Computed values

formula & symmetry & theory & result \\
\hline
Ni9InGa2 & P4/mmm & DFT-r2SCAN & absorptive part of the interband relative permittivity at 3 eV 9.1; absorptive part of the interband relative permittivity at 5 eV 7.3 \\
Ce1 Pu2 Rb3 Se6 & C2/m & r²SCAN+rVV10 & mean atomic volume 32 A^3/atom \\
Bi1 Cs2 Mg2 Sb1 & P4mm & r²SCAN+rVV10 & minimum Mg–Sb interatomic distance 2.94 angstrom; minimum Mg–Bi interatomic distance 2.99 angstrom; minimum Cs–Bi interatomic distance 3.84 angstrom; minimum Cs–Sb interatomic distance 3.84 angstrom \\
ordered Hf$_{0.5}$Zr$_{0.5}$Au$_3$ & C2/m & DFT-r2SCAN & wavelength of the reflectance dip 440 nm; reflectance at the dip 38 % \\
LiCr5S8 & Cm & DFT-r2SCAN & electron effective mass along b 1.3 m₀; conduction-band effective mass at 3° from the a axis 25 m₀ \\
Ca6 O8 Sn1 & Fm$\bar{3}$m & DFT-r2SCAN & pressure derivative of the band gap 37.2 meV/GPa; calculated ∂E$_g$/∂(ln V) -4.03 eV; calculated rate of change of the minimum vertical gap with the natural logarithm of volume -4.03 eV; bulk modulus of elasticity 108 GPa \\
Pd2 Ru1 Se2 & Ibam & DFT-r2SCAN & free-carrier plasma frequency 2.03 eV; rms band velocity at the Fermi level 2.88 ×10⁵ m/s; bulk resistivity × electron mean free path 36.6 ×10⁻¹⁶ Ω m²; minimum plasma frequency 1.76 eV; maximum Drude plasma frequency 2.24 eV; product of bulk resistivity and mean free path (ρ$_{0λ}$) along the optimal axis 31.3 ×10⁻¹⁶ Ω m² \\
Fr2MnH5 & I4mm & r²SCAN shifted to the HSE06 gap & n$_∞$ 1.72; ion-clamped dielectric constant 2.95; refractive index n (λ = 589 nm) 1.78; Δn(λ → ∞) 0.026; optical anisotropy Δn (589 nm) 0.027; V-number 14 \\
Se6 Tl2 U1 Zr2 & C2/m & r²SCAN+rVV10 & main component V$_{zz}$ of the EFG tensor at Tl -7.31 ×10²¹ V/m²; η$_Q$(Tl) 0.17; main component V$_{zz}$ of the EFG tensor at Zr -2.20 ×10²¹ V/m²; η$_Q$(Zr) 0.28; magnitude of the Zr quadrupole coupling constant 9.37 MHz; highest pure quadrupole resonance frequency of zirconium 2.77 MHz \\
C1 Co2 La2 Sn2 & C2/m & DFT-r2SCAN & optical dielectric constant (real part, 633 nm) 2.6; dielectric loss factor ε″ at 633 nm wavelength 16 \\
Al1 Au6 Sn1 & C2/m & DFT-r2SCAN & minimum Au–Al interatomic distance 2.60 angstrom; minimum Au–Sn interatomic distance 2.95 angstrom \\
triclinic CaGe$_2$O$_5$ & - & r²SCAN shifted to the HSE06 gap & E$_{onset}$ (direct absorption, α = 1/μm) 5.07 eV; calculated absorption onset relative to the band gap 0.45 eV; E$_{onset}$ (direct absorption, α = 10/μm) 5.97 eV; α at 589 nm (direct transitions only) 0.00 per μm; η$_{max}$ of an ideal 0.5 μm thick solar cell (direct transitions only) 0.0 % \\